Computed values

Formula & Space group & System & Theory & Calculated electronic band gap [eV] \\
\hline
ZrSi$_{2}$O$_{6}$ & C222, orthorhombic & biaxially strained by +1.2% in the (001) plane & HSE06@PBE & 6.77 \\
LiSrP & P-62m, hexagonal & keeping the LiBaP lattice & HSE06@PBE & 2.21 \\